Computed values

r²SCAN+rVV10 predicts that the band of the Si-O stretch of OH bonded to Si (mixed with the motion of the slab's own bonds; bend of OH bonded to Si; the higher in wavenumber of 2 such; 8 modes per cell) at the reacting site before the step O-MoOCl3* + H → O-MoOCl2* + HCl (earlier: MoOCl4 binds at O-H and loses Cl as HCl) on α-cristobalite SiO2(101) with 4.9 single silanols per nm² (1.6 nm² cell) (remark: such values missed their lab check in r2SCAN+rVV10) has a harmonic vibrational frequency (intensity-weighted average) of 949 cm^-1 and a harmonic wavenumber after deuteration (H → D) of 930 cm^-1.